We ran harmonic transition-state theory on r2SCAN+rVV10//rev-vdW-DF2 on the reaction SiH2N(CH3)2* → N(CH3)2* + SiH2* on Mo(321) (remark: the same calculation in rev-vdW-DF2 missed its lab check on barriers) and found that its log10 of the rate constant of the forward reaction in s⁻¹ at 200 °C is 9.5, its log10 of the rate constant of the forward reaction in s⁻¹ at 300 °C is 10.3, its log10 of the rate constant of the forward reaction in s⁻¹ at 400 °C is 10.8 and its log10 of the backward rate constant in site⁻¹ s⁻¹ at 300 °C and unit coverages is 1.9. When the reaction Mo(HCl)(NH2)* → Mo(NH2)* + HCl* on Mo/N-terminated β-Mo2N(001) is calculated with harmonic transition-state theory on RPBE//rev-vdW-DF2 (remark: only an estimate, as no saddle converged; further bonds break past the saddle), the log10 of the rate constant of the forward reaction in s⁻¹ at 200 °C is 10.9, the log10 of the rate constant of the forward reaction in s⁻¹ at 300 °C is 11.5, the log10 of the rate constant of the forward reaction in s⁻¹ at 400 °C is 11.8 and the log10 of the backward rate constant in site⁻¹ s⁻¹ at 300 °C and unit coverages is 13.1. We ran harmonic transition-state theory on optB88-vdW//rev-vdW-DF2 on splitting of CHCCHCCCHCO* into co-products CHCCHCCCH* and CO* on the (10-11) face of ruthenium (remark: the same calculation in rev-vdW-DF2 missed its lab check on barriers) and found that its log10 of the rate constant of the forward reaction in s⁻¹ at 200 °C is 3.4, its log10 of the rate constant of the forward reaction in s⁻¹ at 300 °C is 5.2, its log10 of the rate constant of the forward reaction in s⁻¹ at 400 °C is 6.4 and its log10 of the backward rate constant in site⁻¹ s⁻¹ at 300 °C and unit coverages is 0.4. When splitting of CH$_{3}$C(O)NC* into co-products CH$_{3}$CO* and CN* on the (111) face of copper is calculated with harmonic transition-state theory on optB88-vdW//rev-vdW-DF2 (remark: the same calculation in rev-vdW-DF2 missed its lab check on barriers), the log10 of the rate constant of the forward reaction in s⁻¹ at 200 °C is 1.0, the log10 of the rate constant of the forward reaction in s⁻¹ at 300 °C is 3.1, the log10 of the rate constant of the forward reaction in s⁻¹ at 400 °C is 4.5 and the log10 of the backward rate constant in site⁻¹ s⁻¹ at 300 °C and unit coverages is 4.5. We ran harmonic transition-state theory on r2SCAN+rVV10//rev-vdW-DF2 on C$_{2}$H$_{2}$* → 2 CH* on Al/Sc-terminated Al$_{3}$Sc(111) (remark: the same calculation in rev-vdW-DF2 missed its lab check on barriers) and found that its log10 of the rate constant of the forward reaction in s⁻¹ at 200 °C is 2.6, its log10 of the rate constant of the forward reaction in s⁻¹ at 300 °C is 4.5, its log10 of the rate constant of the forward reaction in s⁻¹ at 400 °C is 5.8, its log10 of the backward rate constant in site⁻¹ s⁻¹ at 300 °C and unit coverages is 5.5 and its base-10 logarithm of the reactive sticking coefficient at 300 °C is 0.0. We ran harmonic transition-state theory on RPBE//rev-vdW-DF2 on the reaction cyclo[CCHCHCHCH]* → cyclo[CCCHCHCH]* + H* on Si-terminated PtSi(011) (axes b < a < c) and found that its log10 of the rate constant of the forward reaction in s⁻¹ at 200 °C is 1.1, its log10 of the rate constant of the forward reaction in s⁻¹ at 300 °C is 3.2, its log10 of the rate constant of the forward reaction in s⁻¹ at 400 °C is 4.7 and its log10 of the backward rate constant in site⁻¹ s⁻¹ at 300 °C and unit coverages is 1.8. When the surface reaction SiH$_{2}$OCH(CH$_{2}$N(CH$_{3}$)$_{2}$)(CH$_{3}$)(ads) → dmap(ads) + SiH$_{2}$(ads) on Ni/Si-terminated NiSi(111) (dmap: 1-dimethylamino-2-propoxide) is calculated with harmonic transition-state theory on rev-vdW-DF2 (remark: this method missed its lab check on barriers), the log10 of the rate constant of the forward reaction in s⁻¹ at 200 °C is 11.5, the log10 of the rate constant of the forward reaction in s⁻¹ at 300 °C is 11.8, the log10 of the rate constant of the forward reaction in s⁻¹ at 400 °C is 11.9 and the log10 of the backward rate constant in site⁻¹ s⁻¹ at 300 °C and unit coverages is 6.9. We ran harmonic transition-state theory on rev-vdW-DF2 on the reaction Ir(CH2CHCH2)2* + H* → Ir(CH2CHCH2)* + CH3CHCH2* on Ir(111) (remark: this method missed its lab check on barriers; the barrier may be far too high, as the path may not begin at the reactant's lowest pose) and found that its log10(k$_{f}$/s⁻¹) at 200 °C, per site at unit coverages is 0.3, its log10(k$_{f}$/s⁻¹) at 300 °C, per site at unit coverages is 2.5, its log10(k$_{f}$/s⁻¹) at 400 °C, per site at unit coverages is 4.1 and its log10 of the backward rate constant in site⁻¹ s⁻¹ at 300 °C and unit coverages is 4.1. We ran harmonic transition-state theory on r2SCAN+rVV10//rev-vdW-DF2 on the reaction Rh(CH2CHCHCH2)(Cp)* → Rh(cyclo[CCHCHCHCH])(CH2CHCHCH2)* + H* on Rh(211) (remark: the same calculation in rev-vdW-DF2 missed its lab check on barriers; the slab's lower magnetic state isn't used) and found that its log10 of the rate constant of the forward reaction in s⁻¹ at 200 °C is 8.5, its log10 of the rate constant of the forward reaction in s⁻¹ at 300 °C is 9.3, its log10 of the rate constant of the forward reaction in s⁻¹ at 400 °C is 9.8, its log10 of the backward rate constant in site⁻¹ s⁻¹ at 300 °C and unit coverages is -0.7 and its base-10 logarithm of the reactive sticking coefficient at 300 °C is 0.0. When BC_ad → B_ad + C$_{ad}$ on Al$_{3}$Ta(110) (Al termination) is calculated with harmonic transition-state theory on RPBE//rev-vdW-DF2, the log10 of the rate constant of the forward reaction in s⁻¹ at 200 °C is -10.5, the log10 of the rate constant of the forward reaction in s⁻¹ at 300 °C is -6.5, the log10 of the rate constant of the forward reaction in s⁻¹ at 400 °C is -3.6 and the log10 of the backward rate constant in site⁻¹ s⁻¹ at 300 °C and unit coverages is 8.8. We ran harmonic transition-state theory on RPBE//rev-vdW-DF2 on CH$_{3}$CH$_{2}$CH$_{3}$* → CH$_{3}$CH$_{2}$CH$_{2}$* + H* on the Si/Ti-terminated C54-TiSi$_{2}$(131) surface (lattice parameters a < b < c) (remark: the barrier may be too low, as DFT didn't follow the whole path) and found that its log10 of the rate constant of the forward reaction in s⁻¹ at 200 °C is 1.6, its log10 of the rate constant of the forward reaction in s⁻¹ at 300 °C is 3.4, its log10 of the rate constant of the forward reaction in s⁻¹ at 400 °C is 4.6, its log10 of the backward rate constant in site⁻¹ s⁻¹ at 300 °C and unit coverages is 8.6 and its base-10 logarithm of the reactive sticking coefficient at 300 °C is -12.5. When the reaction Al(C2H5)2(EtCp)* → Al(C2H5)2* + (EtCp)* on Al/Co-terminated CoAl(110) is calculated with harmonic transition-state theory on rev-vdW-DF2 (remark: this method missed its lab check on barriers), the log10 of the rate constant of the forward reaction in s⁻¹ at 200 °C is 8.3, the log10 of the rate constant of the forward reaction in s⁻¹ at 300 °C is 9.3, the log10 of the rate constant of the forward reaction in s⁻¹ at 400 °C is 10.1, the log10 of the backward rate constant in site⁻¹ s⁻¹ at 300 °C and unit coverages is 8.6 and the base-10 logarithm of the reactive sticking coefficient at 300 °C is 0.0.